r²SCAN+rVV10 gives orthorhombic antipolar HfO2 (space group No. 61, Pbca) containing neodymium on 6.25% of its cation sites and charge-balancing oxygen vacancies on 1.56% of its O sites (clamped to the polar phase's (111) plane at -2% biaxial strain, in its own lowest orientation, one quasi-random Hf30Nd2O63 cell) a mean Bader charge of Nd of 2.19 e, a mean Bader charge of Hf of 2.72 e and a mean Bader charge of O of -1.36 e.